Formula & Space group & Functional & Remark & K₂Li₂PbO₄–K₂Na₂PbO₄ mixing energy (C2/m endmembers as reference) [meV/atom] \\
\hline
monoclinic PbLiNaK₂O₄ & No. 8 & vdW-DF-cx & doubtful: it includes the strain energy of another functional's geometry & 58.10 \\